First-principles data

compound	symmetry	system	functional	result
orthorhombic Ta2Nb intermetallic	Fmmm	(113) slab	r²SCAN	work function 4.75 eV
monoclinic barium manganese ruthenium oxide BaMn2Ru4O11	C2/c	-	r²SCAN	shear modulus μ 77 GPa; modulus of elasticity in tension 202 GPa
trigonal magnesium manganese tantalum oxide Mg2Mn2Ta2O9	P-3c1	-	r²SCAN	formation enthalpy -2.81 eV per atom
scheelite-type BaWO4(001)	-	-	band alignment (HSE06, as a correction to r2SCAN+rVV10)	lower of the electron and hole barrier heights from silicon calculated with HSE06 2.58 eV; VBO relative to Si (HSE06, lowest-energy facet, positive for a VBM below that of Si) 2.61 eV; HSE06 conduction-band discontinuity ΔE_C at the lowest-energy face with respect to silicon 2.58 eV